Computed values

We ran HSE06 on a substitutional Ta impurity at the Al site in alpha-aluminium oxide (net spin 1 μB at charge -3 and 0 μB at charge -4, in a metastable form at charge -4) (remark: one charge is never the lowest (negative U); such barriers missed their lab check, and real ones can be far lower) and found that its classical activation energy for electron capture at charge -3, from the CC diagram is 0.30 eV and its ΔE_b for e⁻ capture (Marcus), initial charge state -3 is 0.30 eV.
We ran HSE06 ΔSCF on r2SCAN geometries on the N–O complex (N_P–O_P) in zinc-blende gallium(III) phosphide (charge +1, atom: O with 3 Ga at 2.01 Å, part of the defect) (remark: such values missed their lab check; one k-point can split like atoms by about 0.3 eV) and found that its O 1s XPS chemical shift vs. O on the P site (q = +1) is -0.04 eV.
When the etch step *OH + *OH → *O + H2O(g) (H2O forming from OH and a neighbouring OH; once the site has reacted with 2 HBr) on bare hexagonal La2O3(0001) (1.20 nm² cell) is calculated with r2SCAN+rVV10 (remark: charges from the smooth valence density), the transition-state Bader charge q of the reacting hydrogen atom is 0.64 e.
When O interstitial near the amorphous HfO2/amorphous In2O3 interface (5.0 Å into the amorphous In2O3 from interface 2, bonded to 2 In + 1 O at charge +2, bonded to 3 In at charge -2) is calculated with TASK (remark: one site in one model; a metastable level in HSE06; the glass itself may hold the carrier; includes a wider rearrangement of the stack; the defect moves or rebonds away from this site; not converged with the cell's size; its depth differs with its charge; the same calculation in HSE06 missed its lab check), the (+1/0) charge transition level above the VBM of amorphous In2O3 is 0.36 eV.
When P at an interstitial site in cobalt monosilicide [P213, No. 198] (P takes a site of Si and pushes that atom out, under 1 bar of P2, if no compound forms) is calculated with r2SCAN+rVV10 on rescaled r2SCAN geometries (remark: not checked against measurements), the log10 of the phosphorus solubility (atoms per host atom) at 100 °C is -70.4, the log10 of the phosphorus solubility (atoms per host atom) at 400 °C is -41.1 and the log10 of the phosphorus solubility (atoms per host atom) at 800 °C is -27.5.
When a loss peak (mostly the bend of OH bonded to two Hf) in the infrared difference spectrum (after less before, reacting groups only, field normal to the surface, 20 cm-1 line width) of the step N-H* + MoO2Cl2 → N-MoO2Cl* + HCl on aminated monoclinic HfO2(001) with 3.8 bridging NH2 and 3.8 bridging OH per nm² (1.1 nm² cell) is calculated with r2SCAN+rVV10 (remark: such values missed their lab check in r2SCAN+rVV10; the product may have lower forms), the harm. freq. is 1212 cm^-1.
We ran r2SCAN on a substitutional F impurity at the O site in HZO [Pc, No. 7] (polar orthorhombic phase, Hf and Zr in alternate (001) planes, charge -1, at a 3-fold site of O, C1 symmetry, atom: the defect's F, with 2 Zr, 1 Hf and 4 O as neighbours) and found that its maximum eigenvalue of the atom's 3×3 on-site Hessian block (all other atoms frozen) is 13.6 eV/Å², its middle eigenvalue of the on-site force-constant matrix with all other atoms held fixed is 8.02 eV/Å² and its smallest eigenvalue of the on-site force-constant matrix with all other atoms held fixed is 3.29 eV/Å².
When Hg on Ti's site in rutile TiO2 [P42/mnm] (net spin 0 μB at charge 0 and 1 μB at charge -1, in a metastable form at charge -1) is calculated with r2SCAN (remark: one charge is never the lowest (negative U); one charge would lose its carrier to a band; depends on the cell's size; this method missed its lab check), the trap level E_t − E_v (0/1−) is 2.30 eV and the trap depth E_c − E_t (0/1−) is -0.08 eV.
We ran HSE06 ΔSCF on an O atom (bonded to 3 Al at 1.77 to 1.83 Å; 2.3 Å from the defect's centre; 4.7 Å into the amorphous Al2O3 from the interface) at an O vacancy (charge 0; 4.3 Å into the amorphous Al2O3 from the interface) in a stack of amorphous Al2O3 on amorphous InGaZnO4 (remark: atoms' shifts narrowly missed their lab check; one small model of the interface) and found that its O 1s binding energy shift relative to the average inside the defect-free amorphous Al2O3 is -1.04 eV.
We ran rev-vdW-DF2 on MoH2(cyclo[CCHCHCHCH])Cp adsorbed on Mo/Si-terminated tetragonal MoSi2(110) (remark: this method missed its lab check; an adsorbate's ring lies on the surface, and has nearly left its metal) and found that its reaction energy of formation from solid molybdenum, gaseous CH4 and gaseous H2 is 8.40 eV.
We ran harmonic transition-state theory on r2SCAN+rVV10//rev-vdW-DF2 on fluorine-assisted abstraction NH3* + F* → NH2* + HF* on Ir(211) precovered with 12.8 F per nm² (1.09 nm² cell) (remark: the same calculation in rev-vdW-DF2 missed its lab check on clean surfaces' barriers; the layer rearranges into a higher form than its reference, and a lower one may exist; an adsorbed state may be short-lived) and found that its log10(k_rev/s⁻¹) at 300 °C, per site at unit coverages is 3.1.
When an unsupported (0001) film with a thickness of 1.19 nm, made of cobalt [P63/mmc, No. 194] (6 atomic layers, with 9.6 N atoms/nm² adsorbed in an ordered layer on the top face) is calculated with RPBE on rescaled PBEsol geometries, the N(E_F) per atom of the conductor is 1.02 states/(eV atom).
When the Si–vacancy complex (Si_Ga–V_In) in IGZO [P2/m, No. 10] (with its cations ordered, on the In site with 6 O neighbours at a mean 2.19 Å, net spin 2 μB at charge +2 and 1 μB at charge +1) is calculated with r2SCAN (remark: the same atoms are lower as another defect; one vibration describes it poorly; such values missed their lab check), the effective phonon energy at charge +2, +2/+1 configuration coordinate is 39 meV, the Huang–Rhys factor in charge state +1, starting from the geometry of charge state +2 is 31 and the effective phonon energy at charge +1, +2/+1 configuration coordinate is 48 meV.
When an In atom (bonded to 5 O at 2.08 to 2.29 Å) in amorphous InZnO_x (In/Zn = 2/1) (defect-free, quenched sample 7) is calculated with HSE06 on r2SCAN geometries (remark: such values missed their lab check, which had only other elements; a learned potential made the glass), the indium-115 quadrupolar coupling C_Q is -147 MHz.
We ran HSE06 on r2SCAN geometries on cubic SrTiO3 (Pm-3m) with Y at 6.25% of the Sr positions and a dopant density of 1.0 × 10²¹ /cm³ (periodic array of neutral dopants, at the undoped r2SCAN lattice, no spin-orbit coupling) (remark: this method missed its lab check; forms that distort the whole host were lower) and found that its Fermi level with the valence band maximum set to zero is 3.555 eV, its optical (conductivity) effective mass of electrons is 0.691 mₑ and its unscreened Drude plasma energy is 1.45 eV.
When an O atom (bonded to 2 In and 2 Zn; 3.01 Å from the defect) at an O vacancy (charge 0; the missing O was bonded to 1 In and 3 Zn; nearest metals Zn at 1.7 Å, Zn at 1.8 Å, In at 2.2 Å, Zn at 2.7 Å and In at 3.0 Å) in amorphous InZnO_x (In/Zn = 1/2) is calculated with LAK on r2SCAN geometries (remark: such values missed their lab check; a learned potential made the glass; it may ionize in a larger cell; includes a lasting rearrangement of the glass), the ¹⁷O quadrupolar coupling constant C_Q is 1.59 MHz.
When Co on Si's site in 3C-SiC [F-43m] (3C polytype, charge 0, spin 1/2, about Cs symmetry, nucleus: Si with 4 C at 1.88 to 1.90 Å, 3.08 Å from the atom with the most spin, mean of 2 alike, the higher in isotropic coupling's size of 2 such) is calculated with r2SCAN on HSE06 geometries (remark: the isotropic part lacks core polarization), the ²⁹Si isotropic hyperfine coupling constant is -8.20 MHz and the ²⁹Si anisotropic HFCC A_aniso (A∥ = A_iso + 2A_aniso) is -0.54 MHz.
When the band of the rock of CH3 bonded to Si (the higher in wavenumber of 2 such; one mode per cell) at the reacting site after the step SiMe3* → SiMe2* + Me* (earlier: SiMe3(NMe2) dissociates at its bond to NMe2) on bare Ru(0001) (1.0 nm² cell) is calculated with r2SCAN+rVV10 (remark: such values missed their lab check in r2SCAN+rVV10; the product may have lower forms), the harm. freq. is 829 cm^-1 and the harmonic frequency ω of the deuterated analog (D for H) is 677 cm^-1.
When Co(acac)* → Co* + acac* on the Co/Si-terminated CoSi2(110) surface (acac: acetylacetonate) is calculated with harmonic transition-state theory on rev-vdW-DF2 (remark: this method missed its lab check on barriers; the barrier may be too low, as DFT didn't follow the whole path), the log10 of the rate constant of the forward reaction in s⁻¹ at 200 °C is 5.2, the log10 of the rate constant of the forward reaction in s⁻¹ at 300 °C is 6.5, the log10 of the rate constant of the forward reaction in s⁻¹ at 400 °C is 7.3 and the log10(k_rev/s⁻¹) at 300 °C, per site at unit coverages is 0.7.
When interstitial C at the coincidence interface of Si-terminated CoSi2(111) with N-terminated wurtzite AlN(000-1) (one solute atom per 1.10 nm², matched at 9:13 surface cells, rotated by 13.9°, AlN strained by 0.7% and 0.7%) is calculated with r2SCAN (remark: not checked against measurements; an idealized interface, with no sites tried inside the AlN; it's nearly two separate defects in one place), the segregation energy from its most stable form, which pushes one Co off its site into an interstice, in bulk CoSi2 (negative if bound) (most stable site) is -1.97 eV.
We ran transition-state theory on r2SCAN+rVV10 on the etch step (*O)SiF3 + HF(g) + NH3(g) → *OH + NH3(g) + SiF4(g) (HF breaking the last Si-O back bond, with NH3 as the proton's relay) on (101)-oriented α-cristobalite SiO2 with 4.9 single surface silanol groups per square nanometer (1.63 nm² cell) (remark: this method missed its lab check on barriers; a barrierless path may exist; a higher saddle may lie on the way; a lower path may exist; a proton is already shared or passed in the adsorbed state; the products lie above the transition state; the saddle covers only a later part of the step) and found that its log10 of the rate constant in s⁻¹ for reaction from the adsorbed state at 25 °C is 2.8, its log10 of the rate constant in s⁻¹ for reaction from the adsorbed state at 250 °C is 7.5 and its log10 of the rate constant in s⁻¹ for reaction from the adsorbed state at 600 °C is 10.1.
We ran RPBE + harmonic transition-state theory on rescaled r2SCAN geometries and vibrations on C hopping between interstitial positions in elemental silver [Fm-3m, No. 225] (remark: the same calculation in r2SCAN missed its lab check on diffusivities) and found that its log₁₀[D(100 °C)/(m² s⁻¹)] is -16.4, its log₁₀[D(400 °C)/(m² s⁻¹)] is -11.4, its log₁₀[D(800 °C)/(m² s⁻¹)] is -9.2, its diffusion activation energy Q (from the slope of the Arrhenius plot at 400 °C) is 0.82 eV and its log₁₀[D₀/(m² s⁻¹)] at 400 °C is -5.3.
When polar orthorhombic (Pca21) ZrO2 with Lu on 6.25% of the cation sites and compensating vacancies on 1.56% of the O sites (clamped to the polar phase's (111) plane at -2% biaxial strain, in its own lowest orientation, one quasi-random Zr30Lu2O63 cell) is calculated with PBEsol (remark: not checked against measurements), the total energy relative to the ferroelectric orthorhombic (Pca2_1) film is -0.8 meV per formula unit.
When barium- and tantalum-codoped HfO2, space group Pbcn (No. 60), cation-site fractions 6.25% Ba and 12.5% Ta (stress-free, one quasi-random Hf26Ta4Ba2O64 cell) is calculated with r2SCAN+rVV10, the volume per cation is 36.56 Å³.